[DFT-r2SCAN] dangling bond on a Si atom with two Si-Ge bonds and one Si-O bond near the interface of a HfO2/SiO2 gate stack on Si0.75Ge0.25(001) pseudomorphically strained to Si, 0.4 Å into the Si0.75Ge0.25 from interface 4, the lower (001) face of Si0.75Ge0.25 against SiO2, total charge -1, reaction: Si-H + H in a bond of the channel → bare Si + H2 (remark: one path at one site in one model; the bonds that change differ from those named; an end point may not be fully relaxed; the products have a lower arrangement; the same calculation in HSE06 missed its lab check): energy of the final state relative to the neutral dangling bond alone, H2 in the gas and an electron at the conduction edge of Si0.75Ge0.25 = -0.02 eV